DFT results

Q: What does optB88-vdW//rev-vdW-DF2 give for an adlayer of atomic Cl on Al-terminated D023-ZrAl3(110) (supercell area of 1.47 nm²) (remark: not checked against measurements; the surface itself rearranges; at best metastable in rev-vdW-DF2; may be far too high, as forms that rebuild the surface were set aside)?
A: The mean reaction energy per adsorbate for forming the adlayer from Cl2(g), at 11.6 nm⁻² is -2.09 eV.

Q: What does r2SCAN+rVV10//rev-vdW-DF2 give for an adlayer of CHC on Ir(100) (1.19 nm² cell) (remark: the surface itself rearranges; a forced packing, past saturation)?
A: The E_form per adsorbate (mean, 10.1 nm⁻², reference states CH4(g), H2(g)) is 3.18 eV.

Task: estimate the rev-vdW-DF2 result for an adlayer of CuCp on Al/Cu-terminated θ-CuAl2(101) (supercell area of 1.41 nm²) (remark: not checked against measurements; may be far too high, as forms that rebuild the surface were set aside).
Answer: ΔE_f per adsorbate at 5.0 nm^-2 vs. Cu(s), CH4(g), H2(g), mean 5.96 eV

Q: What does rev-vdW-DF2 give for CH2CHCH2/Ni2Al3(10-11) adlayer system with Al termination (supercell area of 1.21 nm²) (remark: not checked against measurements)?
A: The E_form per adsorbate (mean, 0.8 nm⁻², reference states CH4(g), H2(g)) is 1.60 eV, the E_form per adsorbate (mean, 1.7 nm⁻², reference states CH4(g), H2(g)) is 1.71 eV, the E_form per adsorbate (mean, 2.5 nm⁻², reference states CH4(g), H2(g)) is 1.79 eV, the E_form per adsorbate (mean, 3.3 nm⁻², reference states CH4(g), H2(g)) is 1.99 eV, the E_form per adsorbate (mean, 4.1 nm⁻², reference states CH4(g), H2(g)) is 2.20 eV and the E_form per adsorbate (mean, 5.0 nm⁻², reference states CH4(g), H2(g)) is 2.38 eV.

Task: estimate the r2SCAN+rVV10//rev-vdW-DF2 result for an adlayer of MoCp on Si-terminated Mo5Si3(110) (supercell area of 1.68 nm²) (remark: not checked against measurements; at best metastable in rev-vdW-DF2; a forced packing, past saturation; may be too high, as it was run without spin).
Answer: ΔE_f per adsorbate at 5.4 nm^-2 vs. Mo(s), CH4(g), H2(g), mean 6.37 eV

Task: estimate the r2SCAN+rVV10//rev-vdW-DF2 result for a layer of C atoms on the Al/Cu-terminated (001) facet of η2-CuAl (lattice axes ordered b < c < a) (supercell area of 1.23 nm²) (remark: not checked against measurements; the surface itself rearranges; lies above a mixture of thinner and denser layers in rev-vdW-DF2).
Answer: E_form per adsorbate (mean, 2.4 nm⁻², reference states CH4(g), H2(g)) 2.69 eV, E_form per adsorbate (mean, 4.1 nm⁻², reference states CH4(g), H2(g)) 2.68 eV, E_form per adsorbate (mean, 6.5 nm⁻², reference states CH4(g), H2(g)) 2.59 eV and E_form per adsorbate (mean, 8.9 nm⁻², reference states CH4(g), H2(g)) 2.63 eV

Q: What does RPBE//rev-vdW-DF2 give for C2H5 adsorbed on Al/Ru-terminated RuAl(110) (supercell area of 1.01 nm²) (remark: not checked against measurements; a forced packing, past saturation)?
A: The E_form per adsorbate (mean, 9.9 nm⁻², reference states CH4(g), H2(g)) is 3.12 eV.

Q: What does optB88-vdW//rev-vdW-DF2 give for an adlayer of HCOO on Rh(100) (1.16 nm² cell)?
A: The adlayer energy of formation normalized per adsorbate, 0.9 adsorbates per nm², reference gases H2O, CH4 and H2 is 0.87 eV, the adlayer energy of formation normalized per adsorbate, 2.6 adsorbates per nm², reference gases H2O, CH4 and H2 is 0.84 eV, the adlayer energy of formation normalized per adsorbate, 4.3 adsorbates per nm², reference gases H2O, CH4 and H2 is 0.82 eV, the adlayer energy of formation normalized per adsorbate, 5.2 adsorbates per nm², reference gases H2O, CH4 and H2 is 0.81 eV, the adlayer energy of formation normalized per adsorbate, 6.9 adsorbates per nm², reference gases H2O, CH4 and H2 is 0.84 eV and the adlayer energy of formation normalized per adsorbate, 7.7 adsorbates per nm², reference gases H2O, CH4 and H2 is 1.12 eV.

Q: What does rev-vdW-DF2 give for an adlayer of C2H5 on Al-terminated NiAl(100) (1.0 nm² cell) (remark: not checked against measurements)?
A: The E_form per adsorbate (mean, 1.0 nm⁻², reference states CH4(g), H2(g)) is 0.42 eV, the E_form per adsorbate (mean, 3.0 nm⁻², reference states CH4(g), H2(g)) is 0.44 eV, the E_form per adsorbate (mean, 4.0 nm⁻², reference states CH4(g), H2(g)) is 0.45 eV, the E_form per adsorbate (mean, 5.0 nm⁻², reference states CH4(g), H2(g)) is 0.51 eV, the E_form per adsorbate (mean, 6.0 nm⁻², reference states CH4(g), H2(g)) is 0.61 eV and the E_form per adsorbate (mean, 7.0 nm⁻², reference states CH4(g), H2(g)) is 0.75 eV.

Q: What does rev-vdW-DF2 give for SiCl adsorbed on Si/Ti-terminated Ti5Si3(0001) (supercell area of 1.44 nm²) (remark: not checked against measurements; the program warned about an electronic state)?
A: The adlayer energy of formation normalized per adsorbate, 0.7 adsorbates per nm², reference gases SiH4, HCl and H2 is -1.83 eV, the adlayer energy of formation normalized per adsorbate, 2.1 adsorbates per nm², reference gases SiH4, HCl and H2 is -1.85 eV and the adlayer energy of formation normalized per adsorbate, 11.1 adsorbates per nm², reference gases SiH4, HCl and H2 is -1.17 eV.